Computed values

compound, space group, method, excess enthalpy over a mechanical mixture of R3 CuInGe2O6 and R3 CuInSi2O6 [meV per atom]
CuGeInO6Si, "R3, No. 146", HSE06 hybrid DFT, 4.013